Simulation summary

crystal	space group	system	method	remark	result
diamond cubic Si	Fd-3m	C on Si's site next to a vacancy of Si, charge -1, spin 1/2, about Cs symmetry, nucleus: Si with 3 Si at 2.33 to 2.34 Å, with the most spin	PBEsol on HSE06 geometries	-	net spin on the atom (in its Voronoi cell) 0.403 electrons
monoclinic HfO2	-	Ti in an interstitial position, charge +3, spin 1/2, about C1 symmetry, nucleus: Hf with 7 O at 2.00 to 2.29 Å, 3.17 Å from the atom with the most spin	DD-PBE0 on HSE06 geometries	-	net spin on the atom (in its Voronoi cell) 0.005 electrons
alpha-quartz SiO2	P3221	complex of H in an interstitial position and C at the Si position, charge 0, spin 1/2, about C1 symmetry, nucleus: C with 3 O at 1.33 to 1.38 Å, part of the defect and with the most spin	r²SCAN on HSE06 geometries	this charge is never the stable one	net spin on the atom (in its Voronoi cell) 0.675 electrons
beta-Si3N4	-	complex of a N monovacancy and P at the Si position, charge +1, spin 1/2, on the N site with 3 Si at a mean 1.74 Å, about C1 symmetry, nucleus: Si with 4 N at 1.72 to 1.75 Å, 2.91 Å from the atom with the most spin	DFT-HSE06	this charge is never the stable one	net spin on the atom (in its Voronoi cell) 0.010 electrons; net s spin on the atom (in its PAW sphere) 0.002 electrons; net p spin on the atom (in its PAW sphere) 0.005 electrons; net d spin on the atom (in its PAW sphere) 0.002 electrons
4H-SiC	P63mc	vacancy of C next to a vacancy of Si, 4H polytype, charge +1, spin 3/2, on the hexagonal site of C and the hexagonal site of Si, about C3v symmetry, nucleus: Si with 4 C at 1.88 to 1.89 Å, 3.58 Å from the atom with the most spin, mean of 3 alike	PBEsol on HSE06 geometries	a state with opposed spins is lower; not HSE06's ground state; not a gapped ground state in this method	net spin on the atom (in its Voronoi cell) 0.001 electrons
ZnGaInO4	P2/m	Se at the O position, Ga and Zn ordered in rows, charge +1, spin 1/2, on the O site with 2 Ga and 2 Zn at a mean 2.03 Å, about Cs symmetry, nucleus: Se with 2 Ga at 2.33 Å and 2 Zn at 2.35 to 2.51 Å, part of the defect and with the most spin	DFT-HSE06	this charge is never the stable one	net spin on the atom (in its Voronoi cell) 0.558 electrons; net s spin on the atom (in its PAW sphere) 0.011 electrons; net p spin on the atom (in its PAW sphere) 0.406 electrons; net d spin on the atom (in its PAW sphere) -0.001 electrons
sinoite (Si2N2O)	-	Sb at the Si position, charge 0, spin 1/2, about C1 symmetry, nucleus: Si with 1 O at 1.64 Å and 3 N at 1.71 to 1.73 Å, 3.09 Å from the atom with the most spin	r²SCAN on HSE06 geometries	-	net spin on the atom (in its Voronoi cell) 0.000 electrons
alpha-Al2O3	-	complex of an Al monovacancy and F at the O position, charge 0, spin 1, about C1 symmetry, nucleus: F with 3 Al at 1.85 to 2.06 Å, part of the defect, 3.1 Å from the atom with the most spin	PBEsol on HSE06 geometries	-	net spin on the atom (in its Voronoi cell) 0.002 electrons